First-principles data

Neutral Ni on the P site in Ni2O5P (space group Fddd, no. 70) (32-atom simulation cell) was studied in LDA, where its mean density of states in a window of roughly ±0.4 eV centred on EF equals 0.485 states/eV per atom, its spin polarisation near the Fermi level equals -2.07 %, its total spin magnetic moment of the cell equals 0.919 μB and its largest single-site spin moment (m_max) equals 0.914 μB. A neutral Hf vacancy defect (11-fold site) in BGe2Hf6 (space group P31m, no. 157) (27-atom simulation cell) was studied in HSE12s, where its mean density of states in a window of roughly ±0.4 eV centred on EF equals 0.543 states/eV per atom. Within PBEsol, Tl substituting for Al (site 2 of 4) in Al8Hf3Sc (space group Cm, no. 8) (site fraction 1/24) is found to have a mean density of states in a window of roughly ±0.4 eV centred on EF of 0.376 states/eV per atom. A neutral Y vacancy defect (next to 2 Sn and 4 Te) in SnTe4Y5 (space group I4/m, no. 87) (30-atom simulation cell) was studied in WC, where its mean density of states in a window of roughly ±0.4 eV centred on EF equals 0.403 states/eV per atom. Within r2SCAN+SOC, Al3Hf2NiRh2Ti (space group Amm2, no. 38) is found to have a mean density of states in a window of roughly ±0.4 eV centred on EF of 0.454 states/eV per atom. Within HSE06, Bi substituting for Te (next to 3 Ir) in Ir2RhTe6 (space group C2/m, no. 12) (doped with 2.78% bismuth) is found to have a mean density of states in a window of roughly ±0.4 eV centred on EF of 0.194 states/eV per atom. Within PBEsol, BaCu3O4 (space group Cmmm, no. 65) is found to have a mean density of states in a window of roughly ±0.4 eV centred on EF of 0.326 states/eV per atom, a spin polarisation near the Fermi level of 5.68 % and a largest single-site spin moment (m_max) of 0.217 μB. Within r²SCAN, Cu3La3Ni (space group P-1, no. 2) is found to have a mean density of states in a window of roughly ±0.4 eV centred on EF of 0.718 states/eV per atom.